First-principles data

Compound  Symmetry  Functional  Result
Al6Ge5  R-3c  r2SCAN meta-GGA  n-type DOS effective mass 1.4 m0; Nc at 300 K 4.2e+19 per cm³; energy separation to the next conduction band 0.16 eV; valence-band hole effective mass 0.38 m0; m*_DOS,h 1.1 m0; effective density of states in the valence band at 300 K 2.8e+19 per cm³
CsK2Br3  P-3m1  r2SCAN+rVV10  n-type DOS effective mass 0.39 m0; Nc at 300 K 6.1e+18 per cm³; energy separation to the next conduction band 1.23 eV; valence-band hole effective mass 3.7 m0; m*_DOS,h 4.3 m0; effective density of states in the valence band at 300 K 2.2e+20 per cm³
C13H14N2  P-1  r2SCAN+rVV10  n-type DOS effective mass 4.1 m0; Nc at 300 K 2.1e+20 per cm³; energy separation to the next conduction band 0.06 eV; valence-band hole effective mass 6.1 m0; m*_DOS,h 5.0 m0; effective density of states in the valence band at 300 K 2.8e+20 per cm³
N2 O2 Si2 Yb1  P1  r2SCAN meta-GGA  n-type DOS effective mass 0.62 m0; Nc at 300 K 1.2e+19 per cm³; energy separation to the next conduction band 1.25 eV; energy separation between the two highest valence bands 0.01 eV
Cl6 In1 Na2 Sb1  R3  r2SCAN+rVV10  n-type DOS effective mass 8.1 m0; Nc at 300 K 5.8e+20 per cm³; energy separation to the next conduction band 0.00 eV; valence-band hole effective mass 1.5 m0; m*_DOS,h 1.4 m0; effective density of states in the valence band at 300 K 4.3e+19 per cm³
Ba1 O6 Ru1 Te1  P312  r2SCAN meta-GGA  n-type DOS effective mass 27 m0; Nc at 300 K 3.6e+21 per cm³; energy separation to the next conduction band of the same spin 0.00 eV; valence-band hole effective mass 2.6 m0; m*_DOS,h 5.1 m0; effective density of states in the valence band at 300 K 2.9e+20 per cm³
B1 P1 S4  I222  r2SCAN+rVV10  n-type DOS effective mass 1.8 m0; Nc at 300 K 6.1e+19 per cm³; energy separation to the next conduction band 0.93 eV; valence-band hole effective mass 1.6 m0; m*_DOS,h 3.0 m0; effective density of states in the valence band at 300 K 1.3e+20 per cm³
KNa2BiBr6  R3  r2SCAN+rVV10  n-type DOS effective mass 2.7 m0; Nc at 300 K 1.1e+20 per cm³; energy separation to the next conduction band 0.09 eV; valence-band hole effective mass 5.6 m0; m*_DOS,h 10 m0; effective density of states in the valence band at 300 K 8.2e+20 per cm³
Eu1 O6 Pd1 Sb1  P-31c  r2SCAN meta-GGA  n-type DOS effective mass 14 m0; Nc at 300 K 1.3e+21 per cm³; energy separation to the next conduction band of the same spin 0.00 eV; spin splitting between the conduction band edges 1.79 eV; valence-band hole effective mass 5.3 m0; m*_DOS,h 4.2 m0
HgCr2S4  Fd-3m  r2SCAN meta-GGA  n-type DOS effective mass 0.076 m0; Nc at 300 K 5.2e+17 per cm³; energy separation to the next conduction band of the same spin 1.21 eV; spin splitting between the conduction band edges 0.95 eV; valence-band hole effective mass 3.6 m0; m*_DOS,h 8.6 m0
Ba1 In1 Sb1  P3m1  r2SCAN+rVV10  n-type DOS effective mass 1.7 m0; Nc at 300 K 5.4e+19 per cm³; energy separation to the next conduction band 0.71 eV; valence-band hole effective mass 0.27 m0; m*_DOS,h 1.3 m0; effective density of states in the valence band at 300 K 3.7e+19 per cm³
Cd2 Cl9 Cr1 Rb3  C2/m  r2SCAN+U+rVV10  n-type DOS effective mass 0.82 m0; Nc at 300 K 1.8e+19 per cm³; energy separation to the next conduction band of the same spin 1.91 eV; spin splitting between the conduction band edges 0.49 eV; valence-band hole effective mass 1.4 m0; m*_DOS,h 1.0 m0